Calculated properties

## As2 Ni2 Sr1, (101) slab, thickness ≈ 8 Å, indices referred to the ordered cell, Sb substituted for the outermost As
PW91 results
density of electronic states g(E) within roughly 0.2 eV on either side of the Fermi level: 0.823 states/eV per atom

## MgZn2O3 (space group R3), Al substituting for Zn (site 2 of 2), 1 in 8
MACE-MPA-0+D3(BJ) (machine-learned potential) results
substitutional energy: -2.69 eV

## AgCu7PbN3 (space group Cm), middle pair
DFT-PBEsol results
calculated ε(lowest unoccupied) − ε(highest occupied): 0.000 eV

## ZrNbC2 (space group R-3m), W substituting for Nb, 1 in 7
rSCAN results
remark: doubtful: it includes the strain energy of another functional's geometry
substitutional energy: 1.41 eV

## O4 Ta1 Ti1 (space group Cmmm)
MACE-MPA-0 (machine-learned potential) results
volume per atom: 11.4 A^3/atom

## In1 N1, C at the N position, dopant: C, 25%
DFT (r2SCAN) results
a-axis lattice constant: 3.546 angstrom
c-axis lattice parameter: 5.871 angstrom
average distance from the dopant site to its 4 nearest neighbors: 2.218 angstrom
volumetric strain based on volume per atom: 2.165 %

## Ge1 O8 Si3 (space group Cmmm), Nb at the Ge position, 1/4 substitution
DFT-PBE results
net μ_spin per cell: 1 Bohr magnetons
maximum local spin moment: 0.456 Bohr magnetons

## hexagonal antiperovskite NaBa3N (11-20) surface, 12.5-Å-thick slab
DFT-PBEsol results
density of electronic states g(E) within roughly 0.2 eV on either side of the Fermi level: 0.820 states/eV per atom